crystal  symmetry  case  functional  remark  result  experiment
(001)-oriented alpha-cristobalite SiO2 surface  -  d_slab = 8.8 Å  rev-vdW-DF2  doubtful: it includes the strain energy of another functional's geometry  surface energy 1.97 J/m²  SiO2 (amorphous): mean surface energy 0.259 J/m² (296 K, surface enthalpy, dried precipitated silica gel, heat of solution calorimetry)
HfTaC2  R-3m, No. 166  -  SCAN  -  density of states within about 0.4 eV of the Fermi level 0.231 states/eV per atom  -
KBiF6  Ia-3  Rb substituting for K, 1 in 4  PET-MAD-S 1.6+D3(BJ) (machine-learned potential)  -  substitution energy 0.01 eV  -
(110)-oriented cubic SrF2 surface  -  d_slab = 8.2 Å  HSE06@PBE  -  ionization potential 8.33 eV  SrF2 (Fm-3m): ionisation energy 10.96 eV (printed as work function, Fermi energy plus half the gap)